Simulation summary

Task: estimate the r²SCAN result for a single interstitial Ge atom in a-TiO$_2$ (net charge +4, mean of per-cell minimum-energy sites) (remark: this method missed its lab check; a learned potential made the glass).
Answer: distance from Ge to its nearest neighbor 1.78 angstrom

Q: What does r²SCAN give for a single interstitial Ge atom in a-Ta$_2$O$_5$ (net charge +2, mean of per-cell minimum-energy sites) (remark: this method missed its lab check; a learned potential made the glass)?
A: The distance from Ge to its nearest neighbor is 1.88 angstrom.

Q: What does r²SCAN give for an extra Ge atom in hydrogenated amorphous silicon, with 10% H (charge +2, mean over cells' lowest sites) (remark: this method missed its lab check; a learned potential made the glass; charge or spin leaves the guest in some cells)?
A: The distance from Ge to its nearest neighbor is 2.40 angstrom.